We ran r²SCAN+D3(BJ) on Ag2CdSiS2Se2 in C2 (+1.6% uniaxial strain along [010]) and found that its calculated smallest direct gap is 1.178 eV.
When Ba2AlSnAs in P21/m (on the lattice of Ba2GaSnAs) is calculated with HSE06, the calculated smallest direct gap is 0.799 eV.
We ran r²SCAN+D3(BJ) on ordered PSe1.5S0.5 in Cm and found that its calculated smallest direct gap is 1.038 eV.
We ran TASK on Ba3SrMg2Si4O14 in Cm (+3% uniaxial strain along [010]) and found that its calculated smallest direct gap is 7.207 eV.